DFT results

## W6PtGa in Pm-3
HSE06 results
formation energy: 0.02 eV per atom

## Ta2SbAsO10 in P-4
rMS-RPBEl results
formation energy: -1.77 eV per atom

## Cs3Tl2InO6 in C2/m
r2SCAN+D4 results
formation energy: -1.28 eV per atom

## ordered In0.6Ga0.4As in R3m
LDA results
formation energy: -0.25 eV per atom

## TaSiC2 in P6_3mc
PBEsol results
formation energy: 0.10 eV per atom

## Co2NiSn3 in C2/m
LDA results
remark: doubtful: it includes the strain energy of another functional's geometry
formation energy: 0.17 eV per atom

## PtPd2In3 in P4/mmm
r2SCAN results
formation energy: -0.54 eV per atom

## Ni4AgSb in C2/m
optB86b-vdW results
remark: doubtful: it includes the strain energy of another functional's geometry
formation energy: 0.04 eV per atom

## MnSn4 in Fmmm
r2SCAN results
formation energy: 0.05 eV per atom

## MoV2S6 in R-3
rVV10 results
formation energy: -0.89 eV per atom

## Li4AgAu3O4 in C2/m
PBEsol results
formation energy: -0.93 eV per atom

## TiPdAl in P6_3/mmc
r2SCAN+SOC results
formation energy: -0.70 eV per atom

## ordered Sn0.5Ge2.5N4 in F-43m
r2SCAN results
remark: doubtful
formation energy: 0.00 eV per atom

## CaCl4 in P-1
r2SCAN results
formation energy: -1.64 eV per atom

## NaMgZnBO3Br2 in R3
SevenNet-l3i5 (machine-learned potential) results
formation energy: -1.99 eV per atom

## LaPt2Al2 in I4/mmm
MACE-MPA-0 (machine-learned potential) results
formation energy: -1.13 eV per atom

## Ba2Pb2SbSe2Br in I4/mmm
r2SCAN results
formation energy: -1.30 eV per atom

## AuTlI3Br in Cc
r2SCAN results
remark: doubtful: it includes the strain energy of another functional's geometry
formation energy: -0.51 eV per atom

## Hf2Ta3N4 in P-3m1
vdW-DF-cx results
remark: doubtful: it includes the strain energy of another functional's geometry
formation energy: -1.63 eV per atom

## YAuZnIn in F-43m
r2SCAN+rVV10 results
formation energy: -0.60 eV per atom

## CaHe2TiF6 in Fm-3m
MS2 results
remark: doubtful: it includes the strain energy of another functional's geometry
formation energy: -2.85 eV per atom

## Cs5AuO2Se in P4/mmm
OFR2 results
formation energy: -1.11 eV per atom

## Ca2Al3SnGe4 in Cm
HSE06 results
formation energy: -0.32 eV per atom

## Ti3S3Se2Te in P3m1
HSE06+D3(BJ) results
remark: doubtful: it includes the strain energy of another functional's geometry
formation energy: -1.17 eV per atom